Computed values

Q: What does PET-OMAD-S (machine-learned potential) give for the (100) surface plane of Zn$_2$BaAsSb (P4/nmm) (7.3 Å slab)?
A: The E$_{surf}$ is 0.49 J/m^2.

Task: estimate the r²SCAN result for the (10-10) surface plane of Sn$_2$Ga$_3$AgCa$_3$ (P-62m) (6.3 Å slab).
Answer: E$_{surf}$ 0.86 J/m^2